compound  space group  system  theory  result
monoclinic Ba₂SrAl₂As₄  C2/m, no. 12  -  r2SCAN  volume 28.4 Å³ per atom
monoclinic WMoSSe₃  Pm, no. 6  -  rev-vdW-DF2  formation energy -0.71 eV per atom
hexagonal Ti₃Rh₂In₃  P6̄2m, no. 189  Hf replacing Ti, on 1 of 9 sublattice sites  r2SCAN+D3(BJ)  density of states within about 0.4 eV of the Fermi level 0.559 states/eV per atom
hexagonal Mg₁₅Co  P6̄m2, no. 187  Li replacing Mg (site 5 of 5), on 1 of 45 sublattice sites  PBEsol  substitution energy -0.07 eV